{"compound": "CrMn2Ni", "space_group": "Fm-3m", "method": "optPBE-vdW", "remark": "doubtful", "ΔHf [eV atom⁻¹]": 0.02}
{"compound": "Mg2NiAu", "space_group": "Fm-3m", "method": "HSE06 hybrid DFT", "ΔHf [eV atom⁻¹]": -0.36}
{"compound": "BaSrCaF6", "space_group": "Imm2", "method": "DFT (PBEsol)", "ΔHf [eV atom⁻¹]": -3.91}
{"compound": "MgCdZn2S4", "space_group": "Amm2", "method": "DFT-LDA", "ΔHf [eV atom⁻¹]": -0.93}
{"compound": "K2SbO3F", "space_group": "I4mm", "method": "r2SCAN meta-GGA", "ΔHf [eV atom⁻¹]": -2.03}
{"compound": "TiV3In2C2", "space_group": "P3m1", "method": "MS0", "ΔHf [eV atom⁻¹]": -0.45}
{"compound": "Zr3In2Ga", "space_group": "P4/mmm", "method": "AM05", "ΔHf [eV atom⁻¹]": -0.46}
{"compound": "Cs3AgBr2", "space_group": "I4/mmm", "method": "MS0", "ΔHf [eV atom⁻¹]": -1.28}
{"compound": "KTlPbI4", "space_group": "Cm", "method": "N12", "ΔHf [eV atom⁻¹]": -0.84}
{"compound": "SrAuZn2Sn", "space_group": "I4mm", "method": "vdW-DF3-opt1", "remark": "doubtful: it includes the strain energy of another functional's geometry", "ΔHf [eV atom⁻¹]": -0.47}
{"compound": "MgBeZn2Te4", "space_group": "R3m", "method": "LAK", "remark": "doubtful: it includes the strain energy of another functional's geometry", "ΔHf [eV atom⁻¹]": -0.59}
{"compound": "CdZn2S3", "space_group": "Imm2", "method": "DFT (PBEsol)", "ΔHf [eV atom⁻¹]": -0.75}
{"compound": "CsLiCdO2", "space_group": "C2/m", "method": "r2SCAN meta-GGA", "ΔHf [eV atom⁻¹]": -1.47}
{"compound": "RuAl5", "space_group": "I4/mcm", "method": "r2SCAN meta-GGA", "ΔHf [eV atom⁻¹]": -0.35}
{"compound": "Zr2WS2Se4", "space_group": "P3m1", "method": "r2SCAN+rVV10", "ΔHf [eV atom⁻¹]": -1.18}
{"compound": "LiGeAs", "space_group": "R-3m", "method": "rVV10", "ΔHf [eV atom⁻¹]": -0.28}
{"compound": "La3MgN", "space_group": "P4/mmm", "method": "r2SCAN meta-GGA", "ΔHf [eV atom⁻¹]": -0.65}
{"compound": "RbAcS2", "space_group": "P6_3/mmc", "method": "r2SCAN+D4", "ΔHf [eV atom⁻¹]": -2.23}
{"compound": "TaNbMoSi6", "space_group": "P2", "method": "PET-MAD-S 1.6 (machine-learned potential)", "ΔHf [eV atom⁻¹]": -0.46}
{"compound": "Ti2Si2TeSe", "space_group": "P4mm", "method": "LDA+SOC", "remark": "doubtful: it includes the strain energy of another functional's geometry", "ΔHf [eV atom⁻¹]": -0.83}
{"compound": "GaAl3N3Sb", "space_group": "Amm2", "method": "r2SCAN meta-GGA", "ΔHf [eV atom⁻¹]": -0.55}
{"compound": "Ba2AgO4", "space_group": "I4/mmm", "method": "SevenNet-l3i5 (machine-learned potential)", "ΔHf [eV atom⁻¹]": -1.55}
{"compound": "TlAu2Sb", "space_group": "Pm", "method": "HSE06 hybrid DFT", "remark": "doubtful: it includes the strain energy of another functional's geometry", "ΔHf [eV atom⁻¹]": 0.00}
{"compound": "HgZnS2", "space_group": "Pmc21", "method": "DFT (PBEsol)", "ΔHf [eV atom⁻¹]": -0.50}